Simulation summary

According to HSE06 + spin-orbit coupling, In0.3125Al0.25Ga0.4375As/In0.375Al0.5625Ga0.0625As0.75P0.25 on InP(001) has a band offset CBM(In0.375Al0.5625Ga0.0625As0.75P0.25) − CBM(In0.3125Al0.25Ga0.4375As) of 0.387 eV, a band offset VBM(In0.3125Al0.25Ga0.4375As) − VBM(In0.375Al0.5625Ga0.0625As0.75P0.25) of 0.252 eV, a computed Eg(In0.3125Al0.25Ga0.4375As) of 1.01 eV and a computed Eg(In0.375Al0.5625Ga0.0625As0.75P0.25) of 1.65 eV. According to HSE06 + spin-orbit coupling, the interface of GaSb0.125As0.875 with Ga0.625In0.375As, (110) orientation, at the in-plane lattice constant of In0.3125Ga0.6875As has a band offset CBM(In0.375Ga0.625As) − CBM(GaAs0.875Sb0.125) of -0.122 eV, a band offset VBM(GaAs0.875Sb0.125) − VBM(In0.375Ga0.625As) of 0.129 eV, a computed Eg(GaAs0.875Sb0.125) of 0.766 eV and a computed Eg(In0.375Ga0.625As) of 0.773 eV. At the HSE06 + spin-orbit coupling level, GaP/Al0.25Ga0.75P on GaP(001) shows a band offset CBM(Al0.25Ga0.75P) − CBM(GaP) of -0.139 eV, a band offset VBM(GaP) − VBM(Al0.25Ga0.75P) of 0.147 eV, a computed Eg(GaP) of 2.22 eV and a computed Eg(Al0.25Ga0.75P) of 2.23 eV. At the HSE06 + spin-orbit coupling level, the interface of GaAs with GaP, (110) orientation, at the in-plane lattice constant of GaAs0.125P0.875 shows a band offset CBM(GaP) − CBM(GaAs) of 0.222 eV, a band offset VBM(GaAs) − VBM(GaP) of 0.748 eV, a computed Eg(GaAs) of 1.23 eV and a computed Eg(GaP) of 2.20 eV. At the HSE06 + spin-orbit coupling level, the interface of GaAs with Ga0.5625In0.4375P, (110) orientation, at the in-plane lattice constant of GaAs shows a band offset CBM(In0.4375Ga0.5625P) − CBM(GaAs) of 0.173 eV, a band offset VBM(GaAs) − VBM(In0.4375Ga0.5625P) of 0.464 eV, a computed Eg(GaAs) of 1.30 eV and a computed Eg(In0.4375Ga0.5625P) of 1.94 eV. At the HSE06 + spin-orbit coupling level, the interface of Ga0.4375Al0.5625N with In0.25Al0.1875Ga0.5625N, (10−10) orientation, at the in-plane lattice constant of GaN shows a band offset CBM(In0.25Al0.1875Ga0.5625N) − CBM(Al0.5625Ga0.4375N) of -0.965 eV, a computed Eg(Al0.5625Ga0.4375N) of 4.12 eV and a computed Eg(In0.25Al0.1875Ga0.5625N) of 2.83 eV. At the HSE06 + spin-orbit coupling level, the interface of GaAs with GaP, (001) orientation, at the in-plane lattice constant of In0.1875Al0.8125P shows a band offset CBM(GaP) − CBM(GaAs) of -0.000898 eV, a band offset VBM(GaAs) − VBM(GaP) of 0.505 eV, a computed Eg(GaAs) of 1.41 eV and a computed Eg(GaP) of 1.91 eV. According to HSE06 + spin-orbit coupling, the interface of Ga0.75In0.25As with AlAs, (001) orientation, at the in-plane lattice constant of GaAs has a band offset CBM(AlAs) − CBM(In0.25Ga0.75As) of 0.345 eV, a band offset VBM(In0.25Ga0.75As) − VBM(AlAs) of 0.677 eV, a computed Eg(In0.25Ga0.75As) of 0.950 eV and a computed Eg(AlAs) of 1.97 eV. At the a dielectric-dependent hybrid + spin-orbit coupling level, the interface of YIn0.75Sc0.25O3 with Sr0.5Ba0.5TiO3, (001) orientation, at the in-plane lattice constant of Sr0.5Pb0.5TiO3 (remark: this method failed a lab check: barrier for electrons) shows a band offset CBM(Ba0.5Sr0.5TiO3) − CBM(YSc0.25In0.75O3) of -1.99 eV. According to HSE06 + spin-orbit coupling, the interface of Ga0.875Al0.125Sb with Al0.875In0.125Sb, (001) orientation, at the in-plane lattice constant of GaSb has a band offset CBM(In0.125Al0.875Sb) − CBM(Al0.125Ga0.875Sb) of 0.361 eV, a band offset VBM(Al0.125Ga0.875Sb) − VBM(In0.125Al0.875Sb) of 0.275 eV, a computed Eg(Al0.125Ga0.875Sb) of 0.716 eV and a computed Eg(In0.125Al0.875Sb) of 1.35 eV. At the HSE06 + spin-orbit coupling level, the interface of MgS with Ge, (110) orientation, at the in-plane lattice constant of GaAs (remark: this method failed a lab check: barrier for electrons) shows a band offset CBM(Ge) − CBM(MgS) of -0.507 eV. At the a dielectric-dependent hybrid + spin-orbit coupling level, the interface of β-Ga2O3 with β-Ga0.75Al1.25O3, (001) orientation, at the in-plane lattice constant of β-AlIn0.25Ga0.75O3 shows a band offset CBM(β-Ga0.75Al1.25O3) − CBM(β-Ga2O3) of 1.11 eV, a computed Eg(β-Ga2O3) of 5.10 eV and a computed Eg(β-Ga0.75Al1.25O3) of 6.40 eV. According to HSE06 + spin-orbit coupling, the interface of GaSb with AlSb, (110) orientation, at the in-plane lattice constant of InAs0.8125P0.1875 has a band offset CBM(AlSb) − CBM(GaSb) of 0.151 eV, a band offset VBM(GaSb) − VBM(AlSb) of 0.420 eV, a computed Eg(GaSb) of 0.662 eV and a computed Eg(AlSb) of 1.23 eV. Measurements on the interface of GaSb with AlSb find a conduction band offset of 0.49 eV (AlSb's edge is the higher) and a valence band offset of 0.4 eV (in size). At the HSE06 + spin-orbit coupling level, the interface of Mg0.25Zn0.75Se with ZnSe0.75S0.25, (001) orientation, at the in-plane lattice constant of ZnSe shows a band offset CBM(ZnS0.25Se0.75) − CBM(Zn0.75Mg0.25Se) of 0.00179 eV, a band offset VBM(Zn0.75Mg0.25Se) − VBM(ZnS0.25Se0.75) of -0.113 eV, a computed Eg(Zn0.75Mg0.25Se) of 2.54 eV and a computed Eg(ZnS0.25Se0.75) of 2.43 eV. According to HSE06 + spin-orbit coupling, the interface of AlSb0.9375As0.0625 with Al0.25In0.75As, (110) orientation, at the in-plane lattice constant of AlSb has a band offset CBM(In0.75Al0.25As) − CBM(AlAs0.0625Sb0.9375) of -1.34 eV, a band offset VBM(AlAs0.0625Sb0.9375) − VBM(In0.75Al0.25As) of 0.193 eV, a computed Eg(AlAs0.0625Sb0.9375) of 1.52 eV and a computed Eg(In0.75Al0.25As) of 0.377 eV. According to HSE06 + spin-orbit coupling, the interface of GaSb0.625As0.375 with GaSb0.4375As0.5625, (001) orientation, at the in-plane lattice constant of InP has a band offset CBM(GaAs0.5625Sb0.4375) − CBM(GaAs0.375Sb0.625) of -0.108 eV, a band offset VBM(GaAs0.375Sb0.625) − VBM(GaAs0.5625Sb0.4375) of 0.151 eV, a computed Eg(GaAs0.375Sb0.625) of 0.648 eV and a computed Eg(GaAs0.5625Sb0.4375) of 0.690 eV. According to HSE06 + spin-orbit coupling, the interface of In0.625Al0.25Ga0.125As0.0625P0.9375 with In0.25Al0.625Ga0.125As0.3125P0.6875, (110) orientation, at the in-plane lattice constant of GaAs has a band offset CBM(In0.25Al0.625Ga0.125As0.3125P0.6875) − CBM(In0.625Al0.25Ga0.125As0.0625P0.9375) of -0.107 eV, a band offset VBM(In0.625Al0.25Ga0.125As0.0625P0.9375) − VBM(In0.25Al0.625Ga0.125As0.3125P0.6875) of 0.147 eV, a computed Eg(In0.625Al0.25Ga0.125As0.0625P0.9375) of 2.02 eV and a computed Eg(In0.25Al0.625Ga0.125As0.3125P0.6875) of 2.06 eV. At the HSE06 + spin-orbit coupling level, the interface of Ga0.4375In0.5625As with In0.625Al0.25Ga0.125As, (001) orientation, at the in-plane lattice constant of InAs shows a band offset CBM(In0.625Al0.25Ga0.125As) − CBM(In0.5625Ga0.4375As) of 0.231 eV, a band offset VBM(In0.5625Ga0.4375As) − VBM(In0.625Al0.25Ga0.125As) of 0.182 eV, a computed Eg(In0.5625Ga0.4375As) of 0.208 eV and a computed Eg(In0.625Al0.25Ga0.125As) of 0.620 eV. At the a dielectric-dependent hybrid + spin-orbit coupling level, the interface of PbZrO3 with LaScO3, (001) orientation, at the in-plane lattice constant of PbZrO3 (remark: this method failed a lab check: barrier for electrons) shows a band offset CBM(LaScO3) − CBM(PbZrO3) of 1.79 eV. According to HSE06 + spin-orbit coupling, the interface of Ge0.75Si0.25 with Ge0.5Si0.5, (110) orientation, at the in-plane lattice constant of Ge has a band offset CBM(Si0.5Ge0.5) − CBM(Si0.25Ge0.75) of -0.106 eV, a band offset VBM(Si0.25Ge0.75) − VBM(Si0.5Ge0.5) of 0.148 eV, a computed Eg(Si0.25Ge0.75) of 0.850 eV and a computed Eg(Si0.5Ge0.5) of 0.893 eV. According to HSE06 + spin-orbit coupling, the interface of In0.25Al0.3125Ga0.4375N with Ga0.875Al0.125N, (0001) orientation, at the in-plane lattice constant of Cd0.0625Zn0.9375O has a band offset CBM(Al0.125Ga0.875N) − CBM(In0.25Al0.3125Ga0.4375N) of 0.326 eV, a computed Eg(In0.25Al0.3125Ga0.4375N) of 2.86 eV and a computed Eg(Al0.125Ga0.875N) of 3.13 eV. According to HSE06 + spin-orbit coupling, the interface of Cd0.25Mg0.75S0.4375Se0.5625 with Mg0.75Hg0.25Se, (001) orientation, at the in-plane lattice constant of Mg0.75Hg0.25Se has a band offset CBM(Hg0.25Mg0.75Se) − CBM(Cd0.25Mg0.75S0.4375Se0.5625) of -0.484 eV and a computed Eg(Hg0.25Mg0.75Se) of 2.11 eV. According to HSE06 + spin-orbit coupling, Si/Si0.375Ge0.625 on Si0.375Ge0.625(001) has a band offset CBM(Si0.375Ge0.625) − CBM(Si) of 0.561 eV, a band offset VBM(Si) − VBM(Si0.375Ge0.625) of -0.334 eV, a computed Eg(Si) of 0.711 eV and a computed Eg(Si0.375Ge0.625) of 0.938 eV. According to HSE06 + spin-orbit coupling, the interface of Al0.3125Ga0.6875As0.6875P0.3125 with GaP0.375As0.625, (001) orientation, at the in-plane lattice constant of GaAs has a band offset CBM(GaAs0.625P0.375) − CBM(Al0.3125Ga0.6875As0.6875P0.3125) of -0.0997 eV, a band offset VBM(Al0.3125Ga0.6875As0.6875P0.3125) − VBM(GaAs0.625P0.375) of -0.165 eV, a computed Eg(Al0.3125Ga0.6875As0.6875P0.3125) of 1.87 eV and a computed Eg(GaAs0.625P0.375) of 1.61 eV. According to HSE06 + spin-orbit coupling, In0.0625Al0.5625Ga0.375As/In0.3125Ga0.6875As on GaAs(001) has a band offset CBM(In0.3125Ga0.6875As) − CBM(In0.0625Al0.5625Ga0.375As) of -0.627 eV, a band offset VBM(In0.0625Al0.5625Ga0.375As) − VBM(In0.3125Ga0.6875As) of -0.409 eV, a computed Eg(In0.0625Al0.5625Ga0.375As) of 1.92 eV and a computed Eg(In0.3125Ga0.6875As) of 0.878 eV. At the HSE06 + spin-orbit coupling level, the interface of In0.25Al0.625Ga0.125As with GaAs, (001) orientation, at the in-plane lattice constant of GaAs shows a band offset CBM(GaAs) − CBM(In0.25Al0.625Ga0.125As) of -0.247 eV, a band offset VBM(In0.25Al0.625Ga0.125As) − VBM(GaAs) of -0.238 eV, a computed Eg(In0.25Al0.625Ga0.125As) of 1.79 eV and a computed Eg(GaAs) of 1.30 eV. According to HSE06 + spin-orbit coupling, the interface of In0.6875Al0.3125As0.375P0.625 with InP0.5625As0.4375, (001) orientation, at the in-plane lattice constant of InP has a band offset CBM(InAs0.4375P0.5625) − CBM(In0.6875Al0.3125As0.375P0.625) of -0.443 eV, a band offset VBM(In0.6875Al0.3125As0.375P0.625) − VBM(InAs0.4375P0.5625) of -0.215 eV, a computed Eg(In0.6875Al0.3125As0.375P0.625) of 1.55 eV and a computed Eg(InAs0.4375P0.5625) of 0.896 eV. At the HSE06 + spin-orbit coupling level, the interface of InP with Al0.3125In0.6875P, (001) orientation, at the in-plane lattice constant of Al0.3125In0.6875P shows a band offset CBM(In0.6875Al0.3125P) − CBM(InP) of 0.442 eV, a band offset VBM(InP) − VBM(In0.6875Al0.3125P) of 0.246 eV, a computed Eg(InP) of 1.41 eV and a computed Eg(In0.6875Al0.3125P) of 2.10 eV. According to HSE06 + spin-orbit coupling, In0.625Ga0.375As/In0.125Al0.0625Ga0.8125As on In0.375Al0.625As(001) has a band offset CBM(In0.125Al0.0625Ga0.8125As) − CBM(In0.625Ga0.375As) of 0.294 eV, a band offset VBM(In0.625Ga0.375As) − VBM(In0.125Al0.0625Ga0.8125As) of 0.0289 eV, a computed Eg(In0.625Ga0.375As) of 0.557 eV and a computed Eg(In0.125Al0.0625Ga0.8125As) of 0.880 eV. According to HSE06 + spin-orbit coupling, In0.3125Ga0.6875As0.875Sb0.125/GaAs on GaAs(001) has a band offset CBM(GaAs) − CBM(In0.3125Ga0.6875As0.875Sb0.125) of 0.273 eV, a band offset VBM(In0.3125Ga0.6875As0.875Sb0.125) − VBM(GaAs) of 0.348 eV, a computed Eg(In0.3125Ga0.6875As0.875Sb0.125) of 0.684 eV and a computed Eg(GaAs) of 1.30 eV. According to HSE06 + spin-orbit coupling, Ge/Zn0.5Cd0.5S0.5Se0.5 on GaAs(110) (remark: this method failed a lab check: barrier for electrons) has a band offset CBM(Zn0.5Cd0.5S0.5Se0.5) − CBM(Ge) of -0.245 eV. At the a dielectric-dependent hybrid + spin-orbit coupling level, the interface of β-Ga1.75Al0.25O3 with β-AlGa0.75In0.25O3, (010) orientation, at the in-plane lattice constant of β-Ga2O3 shows a band offset CBM(β-AlGa0.75In0.25O3) − CBM(β-Ga1.75Al0.25O3) of 0.361 eV, a computed Eg(β-Ga1.75Al0.25O3) of 5.24 eV and a computed Eg(β-AlGa0.75In0.25O3) of 5.73 eV.